Computed values

r²SCAN with semicore states gives a Ga atom (bonded to 4 O at 1.79 to 1.87 Å) in amorphous phase of InGaZnO4 (3 K/ps quench) (pristine structure from quench run 5) (remark: such values missed their lab check; a learned potential made the glass) a ⁷¹Ga NMR quadrupolar coupling parameter C_Q of 23.2 MHz.